ZnGdPtGe2 (zinc gadolinium platinum germanide) (I-4m2) | SevenNet-l3i5 (machine-learned potential) | formation energy per atom: -0.66 eV atom⁻¹
ordered InP0.8Sb0.2 (Imm2), -1.2% biaxial strain in the (100) plane | r²SCAN | lattice parameter along the a axis: 4.302 Å | b-axis lattice constant: 21.10 Å | cell parameter along the c axis: 5.950 Å | ρ: 5.042 g/cc | ⟨d_NN⟩: 2.564 Å | shortest In–X distance (X in the first shell): 2.537 Å